DFT results

crystal  functional  remark  energy of the substitutional O above the most stable state of O there [eV]  energy of the interstitial O above the most stable state of O there [eV]
O diffusion along the Σ5 (210)[001] symmetric tilt grain boundary in bcc Nb  r2SCAN meta-GGA  this method missed its lab check  1.31  0.00
bulk diffusion of O in Cu  r2SCAN+rVV10  the same calculation in r2SCAN missed its lab check  0.29  0.00
O diffusion along the bcc Mo Σ3[1-10](111) STGB  RPBE  the same calculation in r2SCAN missed its lab check  0.76  0.00
O migration along the Σ9 (114)[1-10] symmetrical tilt grain boundary in fcc Au  RPBE  the same calculation in r2SCAN missed its lab check  0.14  0.00